FeSb₃ in #204, keeping the RhSb₃ lattice by SevenNet-0 (machine-learned potential) → modulus of rigidity (Hill average) 20.86 GPa, modulus of elasticity (Hill average) 55.88 GPa, elastic stiffness coefficient c11 100.5 GPa, elastic stiffness coefficient c12 36.83 GPa, elastic stiffness coefficient c44 15.61 GPa, Hill-averaged Poisson ratio 0.340
CaF₂ in #225, (001) plane strained biaxially by -1% by PBEsol → energy difference ΔE with respect to the unstrained lattice 2.040 meV atom⁻¹, mean in-plane stress (negative in compression) -1.916 GPa